DFT results

a (11$\bar{2}$0)-oriented InAlAs$_2$ surface (space group P3m1, no. 156) (8.3 Å thick film) was studied in PBEsol, where its surface formation energy equals 0.56 J/m^2. a (10$\bar{1}$0)-oriented Zn$_6$Se$_5$Te surface (space group P31m, no. 157) (6.0 Å thick film) was studied in LDA, where its calculated bandgap equals 2.05 eV. Within WC, a (0001)-oriented FeCu$_2$Al$_4$ surface (space group R$\bar{3}$m, no. 166) (6.6 Å thick film) is found to have a net magnetization of 0.07 Bohr magnetons per atom. Within r2SCAN+SOC, neutral $\mathrm{V_{Ir}}$ in Sr$_2$Ir$_3$Rh (space group R$\bar{3}$m, no. 166) (relative to the pure elements, supercell of 24 atoms) is found to have an E$_{form}$ of 1.40 eV. a (11$\bar{2}$0)-oriented Ba$_2$Pt surface (space group R$\bar{3}$m, no. 166) (13.5 Å thick film) was studied in WC, where its electron work function equals 2.28 eV. A neutral Bi vacancy in MgCo2BiO6 (space group R3) (40-atom cell, from the pure elements) was studied in HSE06 (remark: doubtful: it includes the strain energy of another functional's geometry), where its E$_{form}$ equals 5.48 eV. TiNb$_2$Mo$_4$Al (space group R$\bar{3}$m, no. 166) was studied in PBEsol, where its min. optical phonon freq. at Γ (imag. as negative) equals 115.2 cm^-1. Within HISS, a (100)-oriented BeCdSe$_2$ surface (space group Pna2$_1$, no. 33) (10.1 Å thick film) is found to have an ionisation energy of 6.71 eV. a (110)-oriented HfNiGe surface (space group F$\bar{4}$3m, no. 216) (12.3 Å thick film) was studied in vdW-DF3-opt2, where its ionisation energy equals 4.36 eV. CaMgY2O8 (space group Cm) was studied in PBEsol (remark: doubtful: the average over energy may be far from the value at the Fermi level itself, and can even change the other way), where its DOS within ~0.4 eV of E$_F$ equals 0.743 states/eV per atom. Within r²SCAN, neutral $\mathrm{V_{Ga}}$ (site 2 of 4) in AgIn$_2$Ga$_9$ (space group P4/mmm, no. 123) (relative to the pure elements, supercell of 24 atoms) is found to have an E$_{form}$ of -0.19 eV. The (100) surface of Tl2ZnSiTe4 (space group I-42m) (12.5 Å film) was studied in LDA, where its conduction band minimum below the vacuum level equals 4.88 eV. Ba$_3$Pb$_2$Nb$_4$O$_{15}$ (space group P3m1, no. 156) was studied in MACE-MPA-0 (machine-learned potential), where its volume equals 14.8 Å³/atom. Within HSE06, a (11$\bar{2}$0)-oriented Ba$_4$N$_2$HBr surface (space group R$\bar{3}$m, no. 166) (4.0 Å thick film) is found to have an ionisation energy of 2.63 eV. A 2D slab of CaMgSbI was studied in HSE06, where its conduction band minimum below the vacuum level equals 3.47 eV. Within PBEsol, neutral $\mathrm{V_{Nb}}$ in Nb$_2$PtNi (space group I4/mmm, no. 139) (relative to the pure elements, supercell of 36 atoms) is found to have an E$_{form}$ of 2.27 eV. Within v2-sregTM, the (100) surface of TaPd8 (space group I4/mmm) (12.4 Å film) is found to have an electron work function of 4.75 eV. LiTaCoAl (space group F$\bar{4}$3m, no. 216) was studied in HSE06, where its calculated bandgap equals 1.45 eV. Within MS0, BeZnS$_2$ (space group I$\bar{4}$2d, no. 122) is found to have an electron effective mass of 0.41 mₑ. HfPd$_3$Ga$_2$ (space group P$\bar{3}$m1, no. 164) was studied in r²SCAN, where its lattice parameter a equals 4.440 Å and its unit-cell edge length c equals 11.04 Å. Within HSE06, a neutral Sb-on-Br antisite (site 2 of 3) in Sr4SbBr5 (space group C2/m) (30-atom cell) is found to have a calculated width of the largest electronic gap close to E$_F$ of 1.554 eV and a calculated HOMO-LUMO gap of 1.554 eV. The (1 0 0) face of orthorhombic Li2RuSnO6 (space group Pnn2) (film thickness 9.8 Å) was studied in optPBE-vdW, where its net magnetization equals 0.14 Bohr magnetons per atom. Within LDA, AgMnZrS$_4$ (space group Imma, no. 74) (remark: not the ground state) is found to have a net magnetization of 0.57 Bohr magnetons per atom. Within r²SCAN, a (100)-oriented PtPd$_4$Ni$_4$ surface (space group I4/mmm, no. 139) (8.0 Å thick film) is found to have a DOS within ~0.2 eV of E$_F$ of 0.886 states/eV per atom, a spin polarization P close to the Fermi level of -67.32 % and a largest atomic spin magnetic moment of 1.046 Bohr magnetons. Within HSE06, BaCa$_4$TeSe$_4$ (space group C2/m, no. 12) is found to have an excess enthalpy over a mechanical mixture of C2/m BaCa$_4$Te$_5$ and C2/m BaCa$_4$Se$_5$ of 8.608 meV atom⁻¹. Within PBEsol, $\mathrm{Ge_{Sb}}$ (site 2 of 3) in Ga$_3$AlAsSb$_3$ (space group P1, no. 1) (1 of 12 replaced) is found to have a substitutional energy of 0.57 eV. Within HSE12, a (110)-oriented K$_2$YO$_6$I surface (space group Fm$\bar{3}$m, no. 225) (11.6 Å thick film) is found to have a conduction band minimum below the vacuum level of 2.89 eV. $\mathrm{Hg_{In}}$ (site 1 of 2) in Pd$_3$InAs (space group P1, no. 1) (1 of 6 replaced) was studied in PBEsol, where its lattice parameter a equals 4.196 Å, its b equals 5.585 Å, its unit-cell edge length c equals 7.512 Å, its doped-site bond distance d$_{avg}$, averaged over the 11 nearest neighbours equals 2.878 Å and its ΔV$_{atom}$/V$_{atom}$ equals 0.197 %. Within r²SCAN, InGa4AlSb6 (space group Pm) is found to have a calculated width of the largest electronic gap close to E$_F$ of 0.376 eV and a calculated HOMO-LUMO gap of 0.376 eV. Be substituting for B in Li2AlBS4 (space group I-4) (1 in 8) was studied in SevenNet-l3i5 (machine-learned potential), where its substitutional energy equals -0.96 eV. Neutral $\mathrm{V_{In}}$ in AgInSeO$_5$ (space group C2/c, no. 15) (relative to the pure elements, supercell of 32 atoms) was studied in MS2 (remark: doubtful: it includes the strain energy of another functional's geometry), where its E$_{form}$ equals 5.80 eV. Within HSE12s, Sc$_2$Zr$_2$Ag (space group I4/mmm, no. 139) is found to have a DOS within ~0.4 eV of E$_F$ of 1.076 states/eV per atom.